Calculated properties

formula & space group & theory & result \\
\hline
B$_{6}$O$_{23}$Si$_{7}$ & No. 46 & HSE & total magnetic moment per atom 0.00 Bohr magnetons per atom \\
B$_{2}$Co$_{2}$Y & No. 70 & r²SCAN & calculated band gap 0.00 eV \\
PaRbS$_{3}$ & No. 221 & an optimally tuned hybrid with spin-orbit coupling & calculated band gap 2.14 eV \\
LuPtAs & P63/mmc & r²SCAN & enthalpy of formation -1.26 eV/atom \\